HSE06 predicts that MoGdSr₂O₆ (No. 14) has a calculated Eg (direct) of 1.65 eV.
HSE06 gives Tb2S3 (Pnma) (remark: 4f levels left out) a calculated Eg (direct) of 1.51 eV.
HSE06 gives bismuth trifluoride (No. 44) a calculated Eg (direct) of 7.05 eV, a calculated Eg^SOC of 5.61 eV and a calculated smallest same-k valence-to-conduction gap with SOC of 5.79 eV.
HSE06 predicts that Pu₂BaO₄ (No. 227) has a calculated Eg (direct) of 1.16 eV.
HSE06 gives Ti₂PuNa₃Te₆ (No. 12) a calculated Eg (direct) of 1.47 eV.
HSE06 gives LaNaSiS₄ (No. 4) a calculated Eg (direct) of 3.80 eV and a calculated Eg^SOC of 3.72 eV.
HSE06 predicts that TaIrBa₂O₆ (No. 225) has a calculated Eg (direct) of 3.26 eV, a calculated Eg^SOC of 3.12 eV and a calculated smallest same-k valence-to-conduction gap with SOC of 3.17 eV.
r2SCAN predicts that K₂SiN₂ (No. 72) has a calculated Eg (direct) of 2.85 eV.
HSE06 predicts that PaBa₃Na₂S₆ (No. 12) has a calculated Eg (direct) of 1.90 eV.
HSE06 predicts that NaAg2HCl4 (Fmm2) has a calculated Eg (direct) of 4.50 eV and a calculated Eg^SOC of 2.64 eV.
HSE06 gives PuSc₂TlO₈ (No. 65) a calculated Eg (direct) of 2.52 eV.
r2SCAN predicts that AgPdPtO4 (Imma) has a calculated Eg (direct) of 0.64 eV and a calculated Eg^SOC of 0.50 eV.
HSE06 predicts that zinc tin phosphide (No. 115) has a calculated Eg (direct) of 1.35 eV, a calculated Eg^SOC of 1.26 eV and a calculated smallest same-k valence-to-conduction gap with SOC of 1.32 eV. Experiment gives ZnSnP2 (I-42d) a band gap of 1.66 eV (298 K, direct). Experiment gives ZnSnP2 (chalcopyrite, I-42d) a band gap of 1.45 eV (300 K, direct, undoped).
HSE06 gives SnNa₄KSb₃ (No. 14) a calculated Eg (direct) of 1.11 eV, a calculated Eg^SOC of 0.71 eV and a calculated smallest same-k valence-to-conduction gap with SOC of 1.02 eV.
HSE06 gives Rb2Pb2Te2Se (C2/m) a calculated Eg (direct) of 1.42 eV, a calculated Eg^SOC of 0.80 eV and a calculated smallest same-k valence-to-conduction gap with SOC of 0.97 eV.
r2SCAN predicts that ScB₃F₁₂ (No. 176) has a calculated Eg (direct) of 6.02 eV.